HSE06 ΔSCF gives a Hf atom (bonded to 6 O at 2.04 to 2.37 Å; 2.1 Å from the defect's centre; 1.5 Å into the monoclinic HfO2 from the interface) at an O vacancy (charge -2; 3.4 Å into the monoclinic HfO2 from the interface) in a stack of (001)-oriented monoclinic HfO2 on amorphous SiO2 (remark: atoms' shifts narrowly missed their lab check; one small model of the interface; the frozen core made Hf's shifts 21% too large in test molecules) a shift in the hafnium 4f binding energy from its average in the interior of the monoclinic HfO2 in the structure without the defect of -2.22 eV.